DFT results

Calculations on chalcopyrite ZnGeP2 [I-42d] with r2SCAN+rVV10 yield a maximum thickness-extensional electromechanical coupling k_t² of 0.0 %, a highest longitudinal piezoelectric charge constant of 0.3 pC/N, a maximum longitudinal piezoelectric stress coefficient of 0.04 C m⁻², a largest g33 over all crystal orientations of 2.9 mV m/N, a hydrostatic piezoelectric coefficient dh of 0.0 pC/N and a largest shear piezoelectric strain constant of 1.0 pC/N. With DFT (r2SCAN), we obtain for SrCaNF [R3m] a maximum thickness-extensional electromechanical coupling k_t² of 3.4 %, a highest longitudinal piezoelectric charge constant of 11.9 pC/N, a maximum longitudinal piezoelectric stress coefficient of 0.80 C m⁻², a highest e31,f of a substrate-clamped film of 0.65 C m⁻², a largest g33 over all crystal orientations of 65.4 mV m/N and a (e31,f²/ε)_max of 2.3 GPa. Calculations on Sm3SbO7 [#38] with DFT (r2SCAN) yield a maximum thickness-extensional electromechanical coupling k_t² of 30.4 %, a highest longitudinal piezoelectric charge constant of 41.6 pC/N, a maximum longitudinal piezoelectric stress coefficient of 3.46 C m⁻², a highest e31,f of a substrate-clamped film of 3.03 C m⁻², a largest g33 over all crystal orientations of 109.6 mV m/N and a (e31,f²/ε)_max of 27.7 GPa. Calculations on natrolite (Na2Al2Si3O10·2H2O) with DFT (r2SCAN) yield a maximum thickness-extensional electromechanical coupling k_t² of 2.0 %, a highest longitudinal piezoelectric charge constant of 4.9 pC/N, a maximum longitudinal piezoelectric stress coefficient of 0.27 C m⁻², a highest e31,f of a substrate-clamped film of 0.34 C m⁻², a largest g33 over all crystal orientations of 115.0 mV m/N and a (e31,f²/ε)_max of 2.8 GPa. Calculations on TaZrLaO6 [#150] with DFT (r2SCAN) yield a maximum thickness-extensional electromechanical coupling k_t² of 0.3 %, a maximum longitudinal piezoelectric stress coefficient of 0.36 C m⁻², a highest e31,f of a substrate-clamped film of 1.03 C m⁻² and a hydrostatic piezoelectric coefficient dh of 0.0 pC/N. With DFT (r2SCAN), we obtain for calcium yttrium aluminate [#107] a maximum thickness-extensional electromechanical coupling k_t² of 2.6 %, a highest longitudinal piezoelectric charge constant of 5.0 pC/N, a maximum longitudinal piezoelectric stress coefficient of 1.11 C m⁻², a highest e31,f of a substrate-clamped film of 0.67 C m⁻², a largest g33 over all crystal orientations of 34.2 mV m/N and a (e31,f²/ε)_max of 3.1 GPa. With DFT (r2SCAN), we obtain for ZrO(SO4) [I-4m2] a maximum thickness-extensional electromechanical coupling k_t² of 2.1 %, a highest longitudinal piezoelectric charge constant of 7.4 pC/N, a maximum longitudinal piezoelectric stress coefficient of 1.13 C m⁻², a highest e31,f of a substrate-clamped film of 2.20 C m⁻², a largest g33 over all crystal orientations of 28.8 mV m/N and a (e31,f²/ε)_max of 11.5 GPa. With DFT (r2SCAN), we obtain for potassium bromate [#160] a maximum thickness-extensional electromechanical coupling k_t² of 39.8 %, a highest longitudinal piezoelectric charge constant of 44.7 pC/N, a maximum longitudinal piezoelectric stress coefficient of 0.87 C m⁻², a largest g33 over all crystal orientations of 535.3 mV m/N, a hydrostatic piezoelectric coefficient dh of 32.3 pC/N and a largest shear piezoelectric strain constant of 36.9 pC/N. Calculations on Ba5O4(O2) [I4mm] with DFT (r2SCAN) yield a maximum thickness-extensional electromechanical coupling k_t² of 22.0 %, a highest longitudinal piezoelectric charge constant of 36.8 pC/N, a maximum longitudinal piezoelectric stress coefficient of 1.84 C m⁻², a highest e31,f of a substrate-clamped film of 1.30 C m⁻², a largest g33 over all crystal orientations of 160.1 mV m/N and a (e31,f²/ε)_max of 8.3 GPa. Calculations on NaSeO2F [#9] with DFT (r2SCAN) yield a maximum thickness-extensional electromechanical coupling k_t² of 10.2 %, a highest longitudinal piezoelectric charge constant of 19.0 pC/N, a maximum longitudinal piezoelectric stress coefficient of 0.60 C m⁻², a largest g33 over all crystal orientations of 259.6 mV m/N, a hydrostatic piezoelectric coefficient dh of 11.8 pC/N and a largest shear piezoelectric strain constant of 22.4 pC/N. With DFT (r2SCAN), we obtain for sodium hexafluoroplatinate(IV) [#150] a maximum thickness-extensional electromechanical coupling k_t² of 0.1 %, a highest longitudinal piezoelectric charge constant of 1.6 pC/N, a maximum longitudinal piezoelectric stress coefficient of 0.04 C m⁻², a highest e31,f of a substrate-clamped film of 0.06 C m⁻², a largest g33 over all crystal orientations of 40.0 mV m/N and a (e31,f²/ε)_max of 0.1 GPa. With DFT (r2SCAN), we obtain for MgLiPS4 [#82] a maximum thickness-extensional electromechanical coupling k_t² of 1.1 %, a highest longitudinal piezoelectric charge constant of 7.0 pC/N, a maximum longitudinal piezoelectric stress coefficient of 0.18 C m⁻², a highest e31,f of a substrate-clamped film of 0.34 C m⁻², a largest g33 over all crystal orientations of 117.1 mV m/N and a (e31,f²/ε)_max of 1.9 GPa. Calculations on Zn2NH2Br3 [#7] with r2SCAN+rVV10 yield a maximum thickness-extensional electromechanical coupling k_t² of 7.2 %, a highest longitudinal piezoelectric charge constant of 15.5 pC/N, a maximum longitudinal piezoelectric stress coefficient of 0.32 C m⁻², a highest e31,f of a substrate-clamped film of 0.18 C m⁻², a largest g33 over all crystal orientations of 279.6 mV m/N and a (e31,f²/ε)_max of 0.7 GPa. Calculations on La3InO6 [Cmc21] with DFT (r2SCAN) yield a maximum thickness-extensional electromechanical coupling k_t² of 0.5 %, a highest longitudinal piezoelectric charge constant of 4.1 pC/N, a maximum longitudinal piezoelectric stress coefficient of 0.37 C m⁻², a highest e31,f of a substrate-clamped film of 0.46 C m⁻², a largest g33 over all crystal orientations of 26.5 mV m/N and a (e31,f²/ε)_max of 1.3 GPa. Calculations on ZnNa6S4 [#186] with r2SCAN+rVV10 yield a maximum thickness-extensional electromechanical coupling k_t² of 5.3 %, a highest longitudinal piezoelectric charge constant of 12.5 pC/N, a maximum longitudinal piezoelectric stress coefficient of 0.45 C m⁻², a highest e31,f of a substrate-clamped film of 0.36 C m⁻², a largest g33 over all crystal orientations of 161.4 mV m/N and a (e31,f²/ε)_max of 1.7 GPa. Calculations on Ti2DyLiO6 [#26] with DFT (r2SCAN) yield a maximum thickness-extensional electromechanical coupling k_t² of 22.6 %, a highest longitudinal piezoelectric charge constant of 23.4 pC/N, a maximum longitudinal piezoelectric stress coefficient of 3.55 C m⁻², a highest e31,f of a substrate-clamped film of 1.95 C m⁻², a largest g33 over all crystal orientations of 78.8 mV m/N and a (e31,f²/ε)_max of 13.4 GPa. Calculations on VKOF4 [#33] with DFT (r2SCAN) yield a maximum thickness-extensional electromechanical coupling k_t² of 3.6 %, a maximum longitudinal piezoelectric stress coefficient of 0.24 C m⁻², a highest e31,f of a substrate-clamped film of 0.19 C m⁻², a (e31,f²/ε)_max of 0.6 GPa and a hydrostatic piezoelectric coefficient dh of 8.7 pC/N. With DFT (r2SCAN), we obtain for potassium nitrite [#8] a maximum thickness-extensional electromechanical coupling k_t² of 4.5 % and a maximum longitudinal piezoelectric stress coefficient of 0.18 C m⁻². Calculations on TiBe2O4 [#18] with DFT (r2SCAN) yield a maximum thickness-extensional electromechanical coupling k_t² of 3.2 %, a highest longitudinal piezoelectric charge constant of 7.9 pC/N, a maximum longitudinal piezoelectric stress coefficient of 1.57 C m⁻², a highest e31,f of a substrate-clamped film of 2.20 C m⁻², a largest g33 over all crystal orientations of 33.4 mV m/N and a (e31,f²/ε)_max of 17.5 GPa. With DFT (r2SCAN), we obtain for w-BN [P63mc] a maximum thickness-extensional electromechanical coupling k_t² of 2.1 %, a highest longitudinal piezoelectric charge constant of 1.2 pC/N, a maximum longitudinal piezoelectric stress coefficient of 1.21 C m⁻², a highest e31,f of a substrate-clamped film of 0.73 C m⁻², a largest g33 over all crystal orientations of 18.1 mV m/N and a (e31,f²/ε)_max of 8.9 GPa.